Calculated properties

- SrCoRuO5 (space group C2/c): r2SCAN absorption length at 30.4 nm (TDDFT) 15.4 nm, absorption length at 58.4 nm (TDDFT) 9.2 nm, TDDFT reflectance at 30.4 nm 1.39 %, TDDFT reflectance at 58.4 nm 5.8 %
- B2 IrGa: r2SCAN absorption length at 30.4 nm (TDDFT) 13.8 nm, absorption length at 58.4 nm (TDDFT) 8.0 nm, TDDFT reflectance at 30.4 nm 1.6 %, TDDFT reflectance at 58.4 nm 18.1 %
- MgMnTiS4 (space group Imma): r2SCAN absorption length at 30.4 nm (TDDFT) 46.8 nm, absorption length at 58.4 nm (TDDFT) 15.3 nm, TDDFT reflectance at 30.4 nm 0.10 %, TDDFT reflectance at 58.4 nm 10.7 %
- Zn5Se4S (space group R3m): r2SCAN absorption length at 30.4 nm (TDDFT) 55.0 nm, absorption length at 58.4 nm (TDDFT) 19.9 nm, TDDFT reflectance at 30.4 nm 0.19 %, TDDFT reflectance at 58.4 nm 4.6 %
- Sr2MnS3 (space group Pnma): r2SCAN absorption length at 30.4 nm (TDDFT) 43.1 nm, absorption length at 58.4 nm (TDDFT) 16.0 nm, TDDFT reflectance at 30.4 nm 0.67 %, TDDFT reflectance at 58.4 nm 2.9 %
- Mo3Cr2MnB4 (space group Amm2): r2SCAN absorption length at 30.4 nm (TDDFT) 10.5 nm, absorption length at 58.4 nm (TDDFT) 5.9 nm, TDDFT reflectance at 30.4 nm 1.39 %, TDDFT reflectance at 58.4 nm 33.0 %
- MnCoB3 (space group Cmcm): r2SCAN absorption length at 30.4 nm (TDDFT) 22.6 nm, absorption length at 58.4 nm (TDDFT) 6.0 nm, TDDFT reflectance at 30.4 nm 1.16 %, TDDFT reflectance at 58.4 nm 35.3 %
- rutile FeF2: r2SCAN absorption length at 30.4 nm (TDDFT) 13.7 nm, absorption length at 58.4 nm (TDDFT) 9.3 nm, TDDFT reflectance at 30.4 nm 0.87 %, TDDFT reflectance at 58.4 nm 5.7 %
- Cr3B4 (space group Immm): r2SCAN absorption length at 30.4 nm (TDDFT) 33.1 nm, absorption length at 58.4 nm (TDDFT) 6.2 nm, TDDFT reflectance at 30.4 nm 0.55 %, TDDFT reflectance at 58.4 nm 38.9 %
- AlV4S8 (space group F-43m): r2SCAN absorption length at 30.4 nm (TDDFT) 102.8 nm, absorption length at 58.4 nm (TDDFT) 10.2 nm, TDDFT reflectance at 30.4 nm 0.14 %, TDDFT reflectance at 58.4 nm 25.7 %
- Ti2CN (space group P4/mmm): r2SCAN absorption length at 30.4 nm (TDDFT) 11.7 nm, absorption length at 58.4 nm (TDDFT) 5.6 nm, TDDFT reflectance at 30.4 nm 1.18 %, TDDFT reflectance at 58.4 nm 21.4 %
- CdSiP2 (space group I-42d): r2SCAN absorption length at 30.4 nm (TDDFT) 40.9 nm, absorption length at 58.4 nm (TDDFT) 24.7 nm, TDDFT reflectance at 30.4 nm 0.18 %, TDDFT reflectance at 58.4 nm 5 %
- RaVS3 (space group Cmc21): r2SCAN absorption length at 30.4 nm (TDDFT) 110.1 nm, absorption length at 58.4 nm (TDDFT) 8.5 nm, TDDFT reflectance at 30.4 nm 0.19 %, TDDFT reflectance at 58.4 nm 23.8 %